DFT results

Calculations on BaPdZn2 (space group R3m, No. 160) with DFT-r2SCAN yield a quadrupole coupling size (Pd) of 178 MHz and a highest NQR line (Pd) of 53.5 MHz.

With DFT-r2SCAN, we obtain for MgZrPd4Zn2 (space group P4/mmm, No. 123) a nearest neighbours (Mg–Pd) of 2.70 Å, a nearest neighbours (Pd–Zn) of 2.70 Å and a nearest neighbours (Zr–Pd) of 2.75 Å.

Calculations on Cs2Hg3I8·H2O (space group Cm, No. 8) with r2SCAN+rVV10 yield an electron density of states mass of 0.34 m_e, an effective density of conduction states at 300 K of 5e+18 per cm³, a distance to the next conduction band of 0.64 eV, a hole mass of 1.9 m_e, a hole density of states mass of 2.5 m_e and an effective density of valence states at 300 K of 1e+20 per cm³.

Calculations on Sc3ZrNi2 (space group Pmc2_1, No. 26) with DFT-r2SCAN yield a nearest neighbours (Zr–Ni) of 2.49 Å and a nearest neighbours (Sc–Ni) of 2.51 Å.